Within RPBE, CsOs2O6 (No. 227) is found to have a spin moment of Os of 0.00 μB.
RbOs2O6 (Fd-3m) was studied in r2SCAN+rVV10, where its spin moment of Os equals 0.65 μB.
hexagonal Laves phase ScOs2 was studied in revPBE+D3, where its spin moment of Os equals 0.00 μB.
KOs2O6 (Fd-3m) was studied in DFT (PBEsol), where its spin moment of Os equals 0.00 μB.